DFT results

Neutral O_i in Ti2Pt [I4/mmm, tetragonal] (calculated in a cell of 27 atoms) was studied in SOGGA, where its DOS near EF (about ±0.4 eV) equals 0.732 states/eV per atom. CaZrFe4Si4 [P4/mmm, tetragonal] was studied in r²SCAN (remark: doubtful: it relaxed to a cell whose proportions differ from the given one's by over 8%), where its DOS near EF (about ±0.4 eV) equals 0.454 states/eV per atom, its spin polarization near the Fermi level equals -8.38 % and its maximum atom-resolved spin moment equals 2.568 μB. Nb2MoVS8 [Pmm2, orthorhombic] was studied in optB88-vdW, where its DOS near EF (about ±0.4 eV) equals 0.518 states/eV per atom, its spin polarization near the Fermi level equals -10.07 % and its maximum atom-resolved spin moment equals 1.002 μB. Within r2SCAN-L, As_Sn in CaYSn2 [P4/mmm, tetragonal] (1 of 16 replaced) is found to have a DOS near EF (about ±0.4 eV) of 0.593 states/eV per atom. Nb_Ti (site 3 of 3) in Ti5B6 [Cmmm, orthorhombic] (1 of 20 replaced) was studied in HSE06 (remark: doubtful: the average over energy may be far from the value at the Fermi level itself, and can even change the other way), where its DOS near EF (about ±0.4 eV) equals 0.291 states/eV per atom. Within r²SCAN, BaIn4Ge2 [P42/mnm] is found to have a DOS near EF (about ±0.4 eV) of 0.450 states/eV per atom. Within r2SCAN+SOC, Bi_Ge in Hf2Ge [I4/mcm, tetragonal] (1 of 8 replaced) is found to have a DOS near EF (about ±0.4 eV) of 0.365 states/eV per atom. HfTiTa2Ge2 [I4mm, tetragonal] was studied in HSE06, where its DOS near EF (about ±0.4 eV) equals 0.388 states/eV per atom. Neutral V_Y (site 1 of 2) in CaY2ZrP4 [P2/m, monoclinic] (calculated in a cell of 32 atoms) was studied in MS-PBEl, where its DOS near EF (about ±0.4 eV) equals 0.323 states/eV per atom. Y_Hf in HfZrTiTe6 [P3m1, trigonal] (1 of 4 replaced) was studied in rev-vdW-DF2, where its DOS near EF (about ±0.4 eV) equals 0.371 states/eV per atom. Neutral V_Al (12-fold site) in Hf3CrAl2C2 [P3m1, trigonal] (calculated in a cell of 32 atoms) was studied in r²SCAN, where its DOS near EF (about ±0.4 eV) equals 0.385 states/eV per atom and its maximum atom-resolved spin moment equals 2.153 μB. Within HSE06, neutral V_As (next to 5 Sc and 1 Ti) in Sc4TiAs5 [I4/m, tetragonal] (calculated in a cell of 40 atoms) is found to have a DOS near EF (about ±0.4 eV) of 0.280 states/eV per atom. Fe_Cu in YZrCu4Si4 [P4/mmm, tetragonal] (25% Fe substitution) was studied in HSE12s, where its DOS near EF (about ±0.4 eV) equals 0.251 states/eV per atom, its spin polarization near the Fermi level equals -24.10 %, its net spin magnetisation per cell equals 2.066 μB and its maximum atom-resolved spin moment equals 2.607 μB. Within HSEsol, Fe6GeGa [P-6m2, hexagonal] is found to have a DOS near EF (about ±0.4 eV) of 0.363 states/eV per atom, a spin polarization near the Fermi level of -38.60 % and a maximum atom-resolved spin moment of 2.848 μB. Within PBEsol, Ir3Co11 [P-6m2, hexagonal] is found to have a DOS near EF (about ±0.4 eV) of 1.162 states/eV per atom, a spin polarization near the Fermi level of -21.74 % and a maximum atom-resolved spin moment of 1.678 μB. Within vdW-DF-cx, Ge_Al (next to 4 Al, 4 Nb and 4 Ti) in Ti3NbMoAl3 [P4mm, tetragonal] (1 of 12 replaced) is found to have a DOS near EF (about ±0.4 eV) of 0.914 states/eV per atom. Fe substituting for Mo in WMoRuNi [Pmm2] (1 in 8) was studied in r²SCAN, where its DOS near EF (about ±0.4 eV) equals 0.923 states/eV per atom. Al_B in SrIr2B2 [Fddd, orthorhombic] (1 of 12 replaced) was studied in PBEsol, where its DOS near EF (about ±0.4 eV) equals 0.204 states/eV per atom. Within rev-vdW-DF2, ScRuPtSn [I-4m2, tetragonal] is found to have a DOS near EF (about ±0.4 eV) of 0.303 states/eV per atom. Within r²SCAN, neutral Pt_Ni (site 4 of 8) in FePtPd2Ni12 [Pmm2, orthorhombic] (calculated in a cell of 32 atoms) is found to have a DOS near EF (about ±0.4 eV) of 1.112 states/eV per atom, a spin polarization near the Fermi level of -73.30 % and a maximum atom-resolved spin moment of 3.234 μB. Within HSE12, Ru2CuAl3 [P4/nmm, tetragonal] is found to have a DOS near EF (about ±0.4 eV) of 0.206 states/eV per atom. Within AM05, neutral V_Sn in SnPtGe [F-43m, cubic] (calculated in a cell of 24 atoms) is found to have a DOS near EF (about ±0.4 eV) of 0.369 states/eV per atom. A neutral Fe vacancy (site 1 of 4) in Fe5Ni3B4 [Amm2] (36-atom cell) was studied in PBEsol, where its DOS near EF (about ±0.4 eV) equals 0.798 states/eV per atom, its spin polarization near the Fermi level equals -18.92 %, its net spin magnetisation per cell equals 24.41 μB and its maximum atom-resolved spin moment equals 1.881 μB. Neutral Mn_Li in LiMnAs [P4/nmm, tetragonal] (calculated in a cell of 24 atoms) was studied in PBEsol, where its DOS near EF (about ±0.4 eV) equals 0.401 states/eV per atom, its spin polarization near the Fermi level equals -19.55 %, its net spin magnetisation per cell equals 4.067 μB and its maximum atom-resolved spin moment equals 3.571 μB.